Simulation summary

crystal; space group; system; functional; a-axis lattice constant [Å]; length of lattice vector c [Å]; average nearest-neighbor distance at the 4-coordinate dopant site [Å]; atomic volume change ΔΩ/Ω0 [%]
MoSi4C5; R3m; N atom occupying a C lattice site (N_C) (site 1 of 5), 20% N; DFT-PBEsol; 3.036; 41.70; 2.101; 2.689